| Crystal | Space group | System | Method | Result |
|---|---|---|---|---|
| rhombohedral Al5N3PAs | R3m | at 15 gigapascals | DFT-r2SCAN | calculated Eg 0.0 eV |
| tetragonal intermetallic HfTiPt9In | I4/mmm | at 2 gigapascals | DFT-PBEsol | average volume per atom 15 A^3/atom |